Simulation summary

| formula | space group | system | lab value | theory | result |
|---|---|---|---|---|---|
| GaAlNP | P3m1 | - | - | DFT-PBEsol | lowest optical phonon at the zone centre (negative if imaginary) 115.4 cm⁻¹ |
| Au3Bi | Fm-3m | - | - | DFT (r2SCAN) | lowest optical phonon at the zone centre (negative if imaginary) 30.86 cm⁻¹ |
| PtZrP2 | P4/nmm | - | - | DFT (r2SCAN) | lowest optical phonon at the zone centre (negative if imaginary) -99.96 cm⁻¹ |
| CuGaBr4 | C2/m | - | - | MACE-MPA-0+D3(BJ) (machine-learned potential) | lowest optical phonon at the zone centre (negative if imaginary) 40.56 cm⁻¹ |
| zinc-blende cadmium telluride | F-43m | +1.6% uniaxial strain along [001], other dimensions held | - | DFT (r2SCAN) | lowest optical phonon at the zone centre (negative if imaginary) 131.8 cm⁻¹ |
| Cd2Zn2S3Se | P3m1 | - | - | DFT-PBEsol | lowest optical phonon at the zone centre (negative if imaginary) 26.31 cm⁻¹ |
| zinc-blende aluminium phosphide | - | -2.4% biaxial strain in the (110) plane | - | GFN1-xTB (tight binding) | lowest optical phonon at the zone centre (negative if imaginary) 378.3 cm⁻¹ |
| Ca2PbZrO6 | Fm-3m | - | - | DFT-PBE | lowest optical phonon at the zone centre (negative if imaginary) -233.6 cm⁻¹ |
| ZrS2 | P-3m1 | - | - | CHGNet 0.3.0+D3(BJ) (machine-learned potential) | lowest optical phonon at the zone centre (negative if imaginary) 124.1 cm⁻¹ |
| TiTaAl6 | Cmmm | - | - | EAM (force field) | lowest optical phonon at the zone centre (negative if imaginary) -52.77 cm⁻¹ |
| potassium tellurite | P-3 | - | - | DFT-PBEsol | lowest optical phonon at the zone centre (negative if imaginary) 69.00 cm⁻¹; mean electronic relative permittivity 2.910; long-wavelength refractive index (mean over directions) 1.706 |
| wurtzite aluminum nitride | - | +3% biaxial strain in the (0001) plane, other dimensions held | unstrained AlN (P63mc): electronic permittivity = 4.6 | DFT (r2SCAN) | lowest optical phonon at the zone centre (negative if imaginary) 254.5 cm⁻¹; mean electronic relative permittivity 4.306 |
| Y3LuO6 | R3 | - | - | MACE-MPA-0 (machine-learned potential) | lowest optical phonon at the zone centre (negative if imaginary) 129.4 cm⁻¹ |
| rhombohedral graphite (carbon) | - | +2% biaxial strain in the (0001) plane | - | rev-vdW-DF2 | lowest optical phonon at the zone centre (negative if imaginary) 851.5 cm⁻¹ |
| MoWS4 | P-6m2 | -2% biaxial strain in the (0001) plane | - | optB88-vdW | lowest optical phonon at the zone centre (negative if imaginary) 28.67 cm⁻¹ |
| WAl | P-6m2 | - | - | DFT (r2SCAN) | lowest optical phonon at the zone centre (negative if imaginary) 182.2 cm⁻¹ |